Compound  System  Method  Remark  Result
bromellite (BeO)  substitutional Cl on the O site  r²SCAN  -  nearest-neighbour Cl–Be distance, charge state 0 1.96 Å; magnitude of the Cl displacement from its lattice site for defect charge 0 0.04 Å; nearest-neighbour Cl–Be distance, charge state -1 1.95 Å; magnitude of the Cl displacement from its lattice site for defect charge -1 0.04 Å
GaP  phosphorus–gallium divacancy, charge -3, spin 1/2, about Cs symmetry, nucleus: P with 4 Ga at 2.34 to 2.42 Å, 5.77 Å from the atom with the most spin, mean of 2 alike  PBEsol on HSE06 geometries  the isotropic part lacks core polarization; in a test radical the isotropic part was over 25% off the all-electron value  ³¹P isotropic hyperfine interaction a_iso 127 MHz; ³¹P anisotropic hyperfine coupling constant b (A∥ = a + 2b) 9.27 MHz
Si(100)-(2×1), with one H on each dimer atom  Al atom (in C6H19AlN3; bonded to 3 N, and to Si of the surface) of reacted Al(NMe2)3 (turned into C6H19AlN3 (with H from the slab, on Si)), coverage 0.85 per nm²  r²SCAN ΔSCF on r²SCAN+rVV10 geometries  not checked against measurements; other products may be lower  core-level Al 2p3/2 binding-energy shift (relative to Al bonded to 3 N in gaseous Al(NMe2)3) -1.16 eV; initial-state part of the Al 2p3/2 shift (relative to Al bonded to 3 N in gaseous Al(NMe2)3) 0.62 eV; final-state (screening) part of the Al 2p3/2 shift (relative to Al bonded to 3 N in gaseous Al(NMe2)3) -1.78 eV
substitutional Ti on the Ni site at the Σ3 (112)[1-10] symmetric tilt grain boundary of CsCl-type NiAl  solute concentration at the boundary of 1 atom/0.80 nm²  RPBE  not checked against measurements  free-surface minus interface segregation energy per solute atom (Rice-Wang, negative = embrittling), with the most stable site on either fracture surface -0.18 eV
gas-phase reaction Al(C2H5)2I → Al(C2H5)2 + I  -  a collision-limit estimate on ωB97M-V//PBE0-D3(BJ) with Lindemann falloff  not checked against measurements  log10 of an upper bound on the rate constant in s⁻¹ at 300 °C, in 100 Pa of N2 -16.5
TiN(100) (clean surface)  reaction RuCp2 → C10H9Ru* + H* (by C-H scission, with the H going to the surface's N; RuCp2 = bis(cyclopentadienyl)ruthenium) at a full inhibitor layer of butanal (bound by butanal → C4H7O* + ½ H2; 5.6 per nm²), surface cell area 1.78 nm², p = 10 Pa  transition-state theory on rev-vdW-DF2//r²SCAN+rVV10  not checked against measurements; a spectator ligand has slipped on or left its metal; an unconfirmed saddle; its electronic state is in doubt; the inhibitors move aside, over an unknown barrier; with estimated vibrations  E_a(from adsorbed state, 250 °C) in the Arrhenius rate law 3.46 eV; log10 k_fwd (k_fwd in s⁻¹, adsorbed reactant) at 250 °C -20.6; base-10 logarithm of the per-site forward rate in s⁻¹ at 250 °C, assuming no reverse reaction -29.0
rock-salt-structured MgO with Mg-site Be substitution (1 in 16 f.u.)  pseudomorphic (001) layer, biaxial strain ε_∥ = +2%, sp. gr. Cm  GGA-PBEsol  not checked against measurements  E(strained) − E(stress-free) 12.4 meV per formula unit; ⟨σ_∥⟩ (tension positive) 5.1 GPa
gaseous SiI(NMe2)2⁺  singlet, cation of: bis(dimethylamido)iodosilicon  ωB97X-D3(BJ)  -  Hirshfeld atomic charge of Si 0.53 e; Hirshfeld atomic charge of I 0.16 e; sum of Hirshfeld atomic charges within each NMe2 ligand 0.15 e